[HISS] HfPd6Zn (P4/mmm): density of states within about 0.2 eV of the Fermi level = 0.356 states/eV per atom
[DFT-PBEsol] BaCdGaPd (R3m), +2% uniaxial strain along [0001]: density of states within about 0.2 eV of the Fermi level = 0.608 states/eV per atom, mean Fermi velocity = 4.859 10⁵ m/s, energy relative to the unstrained cell = 1.074 meV/atom, uniaxial stress, positive in tension = 0.738 GPa